[HSE06 ΔSCF on r²SCAN+rVV10 geometries] hydroxylated (-111) surface of monoclinic HfO2 with 2.3 terminal and 2.3 bridging OH groups per nm², surface Hf atom (bonded to 6 O, and to Cl of the adsorbate; 1.9 Å below the adsorbate-free surface's top heavy atom; one of 2 alike) beside reacted PCl3 (split into Cl2P (on Hf and O) and Cl (on Hf)), coverage 0.76 per nm² (remark: its lab check passed, but had no case like this; other products may be lower; less sure for a transition metal in a compound): core-level Hf 4f7/2 binding-energy shift (relative to the substrate's own line) = 0.03 eV
[LAK on r²SCAN geometries] amorphous In-Zn mixed oxide with a molar In-to-Zn ratio of 1:5, Zn atom (bonded to 4 O at 1.98 to 2.07 Å), defect-free, quenched sample 5 (remark: such values missed their lab check; a learned potential made the glass): quadrupole coupling C_Q of ⁶⁷Zn = 20.2 MHz
[r²SCAN on HSE06 geometries] corundum (Al2O3), Ta_i, charge -1, spin 1, about C1 symmetry, nucleus: Al with 4 O at 1.81 to 1.91 Å, 2.34 Å from the atom with the most spin (remark: this charge is never the stable one; the ground state is unsure; the isotropic part lacks core polarization): isotropic ²⁷Al hyperfine coupling a = -31.0 MHz, axial ²⁷Al hyperfine coupling b (A∥ = a + 2b) = -1.20 MHz
[HISS] wurtzite GaN (P63mc), interstitial Ta, net spin 1 μB at charge +2 and 0 μB at charge +1, in a metastable form at charge +2 (remark: the same atoms are lower as another defect; this method missed its lab check): transition level above valence band (+2/+1) = 2.36 eV, transition level below conduction band (+2/+1) = 1.70 eV
[r²SCAN ΔSCF on r²SCAN+rVV10 geometries] Si(100)-(2×1), with one F on each dimer atom, C atom (in C2H6N; bonded to 3 H and N; one of 2 alike) of reacted Ta(NMe2)5 (split into C8H24FN4Ta (with F from the slab, with no bond to the surface) and C2H6N (on Si)), coverage 0.85 per nm² (remark: not checked against measurements; other products may be lower): core-level C 1s binding-energy shift (relative to C bonded to 3 H and N in gaseous Ta(NMe2)5) = 0.51 eV, initial-state part of the C 1s shift (relative to C bonded to 3 H and N in gaseous Ta(NMe2)5) = 1.72 eV, final-state (screening) part of the C 1s shift (relative to C bonded to 3 H and N in gaseous Ta(NMe2)5) = -1.21 eV
[DFT (r2SCAN)] amorphous In-Zn oxide (In:Zn = 5:1), In atom (bonded to 6 O; 3.89 Å from the defect) at an O vacancy holding one H (charge -1; as H on metal; the missing O was bonded to 3 In; nearest metals In at 1.8 Å, In at 2.1 Å, In at 2.4 Å, In at 3.4 Å and In at 3.6 Å) (remark: such values missed their lab check, which had only other elements; a learned potential made the glass; it may ionize in a larger cell; metals trap two of the electrons, and in HSE06 such forms are almost never as stable as charge +1; the sign means little, as η is near 1): quadrupole coupling C_Q of ¹¹⁵In = 137 MHz, field-gradient asymmetry η = 0.91
[hybrid DFT (HSE06)] α-quartz SiO2 (P3221), C on O's site next to interstitial K, net spin 1 μB at charge +2 and 2 μB at charge +1, in a metastable form at charge +1 (remark: it has rearranged away from the named sites; a lower electronic state was found; such values missed their lab check): relaxation energy (charge +2, from the geometry of charge +1) = 2.33 eV, relaxation energy (charge +1, from the geometry of charge +2) = 4.57 eV
[PBE0-D3(BJ)] gas-phase reaction InH2(SiH3) → InH + SiH4 (remark: not checked against measurements): reaction entropy at 298 K and 1 bar = 95 J/(mol K)
[optB86b-vdW] PtSSe (Se-Pt-S from the top) on ZrS2 in the AbC BcA stacking, sites lettered from the bottom, anions in capitals, strained to a common lattice (remark: not checked against measurements; sensitive to the choice of valence shells): energy relative to AbC AbC stacking = 34.37 meV per unit cell, interlayer spacing between the facing atomic planes = 2.988 Å
[ωB97M-V//ωB97X-D3(BJ)] HI oxidative addition at Rh(Me-amd)(CO)2 forming RhH(Me-amd)I(CO)2 in the gas phase, Me-amd: N,N'-dimethylacetamidinate (remark: this method missed its lab check on activation energies): activation enthalpy at 298 K (from separated reactants, singlet path) = 13.9 kJ/mol
[RPBE on r²SCAN geometries] orthorhombic Mo2C (Pbcn, orthorhombic), diffusion of interstitial Na, axes a < c < b (remark: not checked against measurements): migration barrier (along [001]) = 0.72 eV, migration barrier (in all three dimensions) = 2.10 eV, solution energy at the highest saddle (against bulk Na) = 7.47 eV
[LAK ΔSCF on r²SCAN geometries] a-In–Ga–Zn–O with cation ratio In:Ga:Zn = 4:2:3, O atom (of a hydroxyl; neighbours Zn at 1.99 Å (which has 4 O), In at 2.24 Å (4 O), In at 2.44 Å (6 O); H at 0.973 Å; 0.97 Å from the defect) at interstitial H (charge -1; as a hydroxyl; nearest metals Zn at 2.4 Å, In at 2.7 Å, In at 2.8 Å, In at 2.8 Å and Ga at 3.4 Å) (remark: a learned potential made the glass; it may ionize in a larger cell; metals trap two of the electrons, and in HSE06 such forms are almost never as stable as charge +1; includes a lasting rearrangement of the glass; without the cell's charged background, about 0.2 eV higher per unit of positive charge): core-level O 1s binding-energy shift (relative to its element's mean in the defect-free film) = 2.20 eV